α-aluminium oxide (R$\bar{3}$c), C–vacancy defect pair (C$_{O}$–V$_{O}$), charge state 0, C1 symmetry by PBEsol at r2SCAN's lattice => interatomic distance d_C–Al from the defect C, averaged over 3 adjacent Al atoms 1.872 Å